Computed values

Al3Sc (Pm-3m), W_Al defect
functional: r2SCAN
remark: not checked against measurements
solution energy (against bulk W and bulk Al): 1.32 eV

an extra Sb atom in amorphous Si3N4, charge +2, Fermi level at mid-gap, mean over cells' lowest sites
functional: PBEsol on r2SCAN geometries
remark: not checked against measurements; a learned potential made the glass; the guest binds to a flaw of the glass in some cells
solution energy (against bulk Sb): 3.75 eV
solution energy (against a free Sb atom): 0.65 eV

Ti2AlN (P6_3/mmc), Cu_N defect
functional: optB86b-vdW on r2SCAN geometries
remark: not checked against measurements
solution energy (against bulk Cu and N2): 7.47 eV

added cobalt atom in borosilicate glass with B:Si = 4:15, charge 0, mean over cells' lowest sites
functional: HSE06 on r2SCAN geometries
remark: not checked against measurements; the glass is a bond-switching model
solution energy (against a free Co atom): -0.39 eV

WSi2 (I4/mmm), Ru on W's site
functional: RPBE on r2SCAN geometries
remark: not checked against measurements; may not be converged with the cell's size
solution energy (against bulk Ru and bulk W): 0.37 eV

Al (Fm-3m), O_i defect, most stable site, O next to 4 Al, O taken from O2 gas
functional: r2SCAN+rVV10 on rescaled r2SCAN geometries
remark: the same calculation in r2SCAN missed its lab check on heats of solution
solution energy (without zero-point energy): -3.64 eV
solution energy (with zero-point energy from r2SCAN): -3.61 eV

hydrogenated amorphous silicon carbonitride (SiCN:H) with 39% H (modelled as Si36N22C28H54), one HCl molecule, at one cell's lowest site, centred 2.27 Å from the nearest atom of the undisturbed glass, closest contact H to C 2.06 Å
functional: rev-vdW-DF2 on r2SCAN+rVV10 geometries
remark: not checked against measurements; the glass is a bond-switching model; for the intact gas, which may also react with the glass
solution energy (from the free gas, negative if bound): -0.35 eV

Mo2C (Pbcn), Ru_i defect
functional: r2SCAN
remark: not checked against measurements; a lower, disordered structure isn't counted
solution energy (against bulk Ru): 5.31 eV